Computed values

Calculations on the point defect Sr_Y in RhYH6 (space group R-3m, no. 166) (1 in 8) with PET-OMat-S (machine-learned potential) yield a substitution energy of 0.6 eV.

With MS-PBEl, we obtain for Ge substituting for As in Ag3AsSe4 (space group P-43m) (1 in 4) (remark: doubtful: it includes the strain energy of another functional's geometry) a substitution energy of -0.7 eV.